Simulation summary

## Pd(IO₃)₂ (palladium iodate) (Pbca), Li interstitial defect (Liᵢ)
r²SCAN+rVV10 with HSE06 band edges results
remark: further charges may be stable
(+1/0) CTL above the VBM: 2.11 eV
(+1/0) CTL below the CBM: 0.74 eV